Calculated properties

Crystal  Case  Method  Remark  Result
Nb in place of one Si atom 4.4 Å below the Co/Si-terminated CoSi(100) surface  -  r²SCAN+rVV10 on rescaled rev-vdW-DF2 geometries  the same calculation in rev-vdW-DF2 missed its lab check on pure metals; the slab may have a lower magnetic state; the clean slab may be magnetic  substitution energy of Nb for Si relative to bulk Nb and bulk Si 1.61 eV
4H-carborundum  substitutional Sb on the C site, 4H polytype, hexagonal (h) C site, charge +1, no free-carrier scattering, 1e20 defects/cm³, averaged over directions  PBEsol (partly with r²SCAN force constants) + T-matrix and Boltzmann transport  the same calculation in r2SCAN missed its lab check on dopants that give free carriers; the defect's scattering is probably a little low; from a small supercell, whose images affect the defect strongly  lattice thermal conductivity at 300 K with defect scattering from force-constant changes only 272 W/(m·K)
the reaction CHNH* → HCN* + H* on Si/Ti-terminated Ti5Si3(0001)  -  RPBE//rev-vdW-DF2  its magnetic state may differ from rev-vdW-DF2's; the program warned about an electronic state  activation energy (E$_a$) relative to the adsorbed reactant state 0.80 eV
H-terminated Si(110) (one H per surface Si atom)  etch step (*Si)(*SiH)2SiH + HCl(g) → (*SiH)2SiHCl + *SiH (HCl breaking the Si-Si back bond), 1.25 nm² cell  transition-state theory on HSE06-D3(BJ)//r²SCAN+rVV10  r2SCAN+rVV10 missed its lab check on barriers  log10(r/s⁻¹) for barrier crossing per vacant site from the gas at 1 Torr and 25 °C -31.9; log10(r/s⁻¹) for barrier crossing per vacant site from the gas at 1 Torr and 250 °C -16.9; log10(r/s⁻¹) for barrier crossing per vacant site from the gas at 1 Torr and 600 °C -8.7; log₁₀ of the surface reaction rate constant k (s⁻¹) from the adsorbed state at 25 °C -25.7; log₁₀ of the surface reaction rate constant k (s⁻¹) from the adsorbed state at 250 °C -9.8
bixbyite diindium trioxide  Zn-vacancy pair (Zn$_\text{In}$–Vac$_\text{O}$), charge +1, on the In site with 6 O at 2.13 to 2.23 Å  r²SCAN  such values missed their lab check, which had only other elements  initial-state shift in In 3d core-electron binding energy (ΔCEBE) from its perfect-crystal value, for a single atom 2.8 Å from the defect center 0.62 eV; initial-state shift in In 3d core-electron binding energy (ΔCEBE) from its perfect-crystal value, for a single atom 3.2 Å from the defect center 0.88 eV; initial-state shift in In 3d core-electron binding energy (ΔCEBE) from its perfect-crystal value, for a single atom 3.3 Å from the defect center 0.77 eV; initial-state shift in In 3d core-electron binding energy (ΔCEBE) from its perfect-crystal value, for a single atom 3.6 Å from the defect center 0.26 eV; initial-state shift in In 3d core-electron binding energy (ΔCEBE) from its perfect-crystal value, for a single atom 4.0 Å from the defect center 0.20 eV; initial-state shift in In 3d core-electron binding energy (ΔCEBE) from its perfect-crystal value, for a single atom 4.1 Å from the defect center 0.10 eV
interstitial-type H defect near the interface of an orthorhombic Hf$_{0.5}$Zr$_{0.5}$O$_2$(100) layer on non-crystalline SiO$_2$  1.4 Å into the amorphous SiO2 from interface 2, bonded to 1 O at charge +1, bonded to 1 Hf + 1 Zr at charge -1  r²SCAN  one site in one model; shallow levels aren't counted; its depth differs with its charge  most stable charge state for E$_F$ at the valence band maximum of orthorhombic Hf$_{0.5}$Zr$_{0.5}$O$_2$ 1 e; equilibrium defect charge state for E$_F$ at the orthorhombic Hf$_{0.5}$Zr$_{0.5}$O$_2$ CBM -1 e
low-density a-InGaZnO$_4$ model with ρ = 5.24 g·cm⁻³  O atom (bonded to 2 In and 1 Ga; to 2 In, 1 Ga and 1 Zn without the defect; 3.10 Å from the defect) at an O vacancy (charge +2; the missing O was bonded to 2 Ga and 1 Zn; nearest metals Zn at 1.7 Å, Ga at 2.6 Å, Ga at 2.8 Å, Ga at 3.6 Å and Ga at 3.7 Å)  LAK on r²SCAN geometries  such values missed their lab check; a learned potential made the glass; includes a lasting rearrangement of the glass  ¹⁷O C_Q 4.92 MHz
the reaction cyclo[C(CO)CHCHCHCH]* → cyclo[CCHCHCHCH]* + CO* on Rh(211)  -  rev-vdW-DF2  this method missed its lab check  activation energy (E$_a$) relative to the adsorbed reactant state 0.70 eV; E$_{TS}$ − E(gas-phase reactant) -3.09 eV